Simulation summary

Calculations on Cd₅Mg₂STe₆ in Cm, No. 8 with PET-OMAD-S (machine-learned potential) yield a formation enthalpy of -0.54 eV per atom.

With RPA@PBEsol, we obtain for TiAl3 in Fm-3m (remark: doubtful: it includes the strain energy of another functional's geometry) a formation enthalpy of 0.05 eV per atom. In experiments on TiAl3 (DO22, I4/mmm), the formation enthalpy is -146.4 kJ/mol (298 K).

Calculations on GaMnSbS in R3m, No. 160 with WC (remark: not the ground state; doubtful: it includes the strain energy of another functional's geometry) yield a formation enthalpy of -0.20 eV per atom.

With rev-vdW-DF2, we obtain for ordered MoSe₁.₅Te₀.₅ in P6̄m2, No. 187 a formation enthalpy of -0.55 eV per atom.

Calculations on AgTl₃H₄ in Imm2, No. 44 with HSE06 yield a formation enthalpy of 0.31 eV per atom.

With HSE06, we obtain for ZnZrMg in P4/nmm, No. 129 a formation enthalpy of -0.13 eV per atom.

With r²SCAN, we obtain for YbCd2P2 in P-3m1 a formation enthalpy of -0.72 eV per atom.

Calculations on Al₂CdC in P6₃/mmc, No. 194 with rMS-RPBEl yield a formation enthalpy of 0.02 eV per atom.

Calculations on CuV in P4/mmm, No. 123 with RPA@r2SCAN yield a formation enthalpy of 0.16 eV per atom.

With r²SCAN, we obtain for ZnRhCa₂O₆ in C2/m, No. 12 a formation enthalpy of -1.92 eV per atom.

With PBEsol, we obtain for ordered Mg₀.₅Hg₀.₅S in Pmc2₁, No. 26 a formation enthalpy of -0.79 eV per atom.

Calculations on Au5InS4 in P-1 with PBEsol yield a formation enthalpy of -0.07 eV per atom.

Calculations on Zn₃HgCdSe₅ in R3m, No. 160 with HSE06 (remark: doubtful: it includes the strain energy of another functional's geometry) yield a formation enthalpy of -0.71 eV per atom.

With PBEsol, we obtain for Eu2H3F in P-3m1 a formation enthalpy of -1.38 eV per atom.

Calculations on Li₂Ge₂Se₃ in C2/m, No. 12 with PET-MAD-S 1.6 (machine-learned potential) yield a formation enthalpy of -0.65 eV per atom.

With RPA@r2SCAN, we obtain for CO2 in Cmce a formation enthalpy of -1.37 eV per atom.